DFT results

At the PBEsol level, the (11-20) surface of VTiCN (R3m) (8.8 Å film) shows a density of states within about 0.2 eV of the Fermi level of 0.415 states/eV per atom.